Computed values

## Sr2Pd4AuAs3 (P-4m2)
r²SCAN results
unscreened plasma energy of free electrons: 4.21 eV
least unscreened plasma energy over polarisations: 3.04 eV
lowest plasmon: 13.09 eV
plasmonic quality −ε1/ε2 at 633 nm: 0.23
sunlight absorbed by an opaque piece: 45 %
daylight through a 10 nm film: 41 %

## LaMg3Ga2 (C2/m)
r²SCAN results
unscreened plasma energy of free electrons: 3.20 eV
least unscreened plasma energy over polarisations: 3.01 eV
lowest plasmon: 12.24 eV
plasmonic quality −ε1/ε2 at 633 nm: 0.09
sunlight absorbed by an opaque piece: 39 %
daylight through a 10 nm film: 18 %

## Sc2Pt3Sn (P-3m1)
r²SCAN results
unscreened plasma energy of free electrons: 3.86 eV
lowest plasmon: 12.78 eV
plasmonic quality −ε1/ε2 at 633 nm: 0.54
sunlight absorbed by an opaque piece: 37 %
daylight through a 10 nm film: 44 %
width of hyperbolic range: 0.00 eV

## Ti3GaC (P2/m)
r²SCAN results
unscreened plasma energy of free electrons: 2.94 eV
least unscreened plasma energy over polarisations: 2.47 eV
lowest plasmon: 15.28 eV
sunlight absorbed by an opaque piece: 48 %
daylight through a 10 nm film: 22 %
width of hyperbolic range: 0.00 eV